DFT results

L21 Mn2TiSi | r2SCAN | reflectance trough wavelength 480 nm | reflectance at the dip minimum 51 %
La2TiNbN5 (Cmc21) | r2SCAN | b-axis hole mass mh,b 0.47 m_e | effective mass of holes in the a direction 1.8 m_e | hole effective mass along the c axis 3.0 m_e
titanium silver carbide (Ti3AgC) (Pm-3m) | r2SCAN | atomic volume 14.7 A^3/atom
potassium lanthanum actinium telluride (K2LaAcTe4) (P2/m) | r2SCAN+rVV10 | La-site Vzz 1.65 ×10²¹ V/m² | EFG asymmetry (La) 0.24 | La NQCC (absolute value) 8.24 MHz | maximum lanthanum nuclear quadrupole resonance (NQR) frequency 1.76 MHz | Ac-site Vzz 4.84 ×10²¹ V/m² | EFG asymmetry (Ac) 0.34
BaSrAg2S2F2 (P4mm) | r2SCAN | in-plane (ab) electron effective mass 0.38 m_e | conduction-band effective mass along c 0.55 m_e
calcium yttrium zirconium arsenide (CaY2ZrAs4) (P2/m) | r2SCAN | unscreened plasma energy of the conduction electrons 2.04 eV | minimum unscreened plasma energy over polarizations 1.98 eV | lowest plasmon frequency 16.51 eV | solar absorptance αs (opaque) 60 % | fraction of daylight transmitted by a 10-nm-thick film 34 % | hyperbolic bandwidth 0.00 eV
erbium copper silicide (ErCuSi) (P63/mmc) | r2SCAN | mean Bader basin volume V_Bader of Er 15.5 Å^3 | mean Bader basin volume V_Bader of Cu 16.4 Å^3 | mean Bader basin volume V_Bader of Si 21.9 Å^3
K2MnI2Br2 (C2/m) | r2SCAN+U+rVV10 | heat of formation -1.46 eV atom⁻¹
yttrium rhodium indium silicide (Y2Rh5InSi2) (P4/mbm) | r2SCAN | heat of formation -1.01 eV atom⁻¹
calcium scandium rhodium arsenide (Ca2ScRh4As3) (P-4m2) | r2SCAN | DOS at the Fermi level 0.44 per eV per atom
rubidium thallium vanadium oxide (Rb3TlV2O8) (P-3m1) | HSE06 | calculated energy gap 4.06 eV
rubidium potassium oxide (RbK5O3) (C2/m) | r2SCAN+rVV10 | electron effective mass mn* (density of states) 0.41 m_e | effective DOS Nc (T = 300 K) 6.7e+18 cm^-3 | energy offset of the second conduction band from the first 1.71 eV | effective mass of holes 4.9 m_e | effective hole mass for density of states calculations 11 m_e | effective density of states in the valence band at room temperature 8.9e+20 cm^-3